Crystal, Space group, Case, Functional, Remark, Result
ZnGa2SnN4, Pmm2, -, mBJ, doubtful, orientationally averaged effective hole mass (harmonic average) 0.952 m0
orthorhombic ordered LaSe₀.₅S₁.₅, Imm2, -, r2SCAN, -, orientationally averaged effective hole mass (harmonic average) 0.698 m0; maximum phonon frequency at Γ (simulation cell) 397.1 cm^-1; enthalpy of mixing ΔH_mix from the Immm end members LaSe₂ and LaS₂ -16.40 meV atom⁻¹
In2PbF4, I4/mmm, -, LDA, -, orientationally averaged effective hole mass (harmonic average) 1.766 m0; Voigt–Reuss–Hill shear modulus 18.68 GPa; Hill Young's modulus EH 48.60 GPa; elastic modulus C11 63.52 GPa; elastic modulus C12 41.42 GPa
trigonal Zn₄SSe₂Te, P3m1, -, mBJ, -, orientationally averaged effective hole mass (harmonic average) 0.401 m0
rhombohedral In₂LaKI₆, R3, -, PBEsol+D3(BJ), -, orientationally averaged effective hole mass (harmonic average) 0.889 m0
rhombohedral PtBa₂Se, R3̄m, -, r2SCAN, -, orientationally averaged effective hole mass (harmonic average) 0.369 m0
orthorhombic NaK₃Cs₂H₄Br₂, Amm2, -, LDA, doubtful, orientationally averaged effective hole mass (harmonic average) 1.766 m0
monoclinic ScYNa₂Se₄, P2/m, -, PBEsol, -, orientationally averaged effective hole mass (harmonic average) 0.384 m0; Voigt–Reuss–Hill shear modulus 27.87 GPa; Hill Young's modulus EH 68.96 GPa; Poisson's ratio (Hill) 0.237; aggregate compressional wave velocity VP 4.317 km s⁻¹; transverse wave speed cT in a polycrystalline solid 2.534 km s⁻¹
rhombohedral SbScF₆, R3̄, -, r2SCAN, -, orientationally averaged effective hole mass (harmonic average) 1.070 m0
Ga4P2AsSb, Pmm2, on the lattice of Al4P2AsSb, PBEsol, doubtful: the gap is so narrow that the bands may be inverted, orientationally averaged effective hole mass (harmonic average) 0.087 m0
BeCd2Zn2Te5, R3m, -, PBEsol, -, orientationally averaged effective hole mass (harmonic average) 0.237 m0; Voigt–Reuss–Hill shear modulus 19.61 GPa; Hill Young's modulus EH 51.62 GPa; elastic modulus C11 73.82 GPa; elastic modulus C12 31.50 GPa
tetragonal AlB₂N₂P, I4̄m2, -, LDA, -, orientationally averaged effective hole mass (harmonic average) 0.395 m0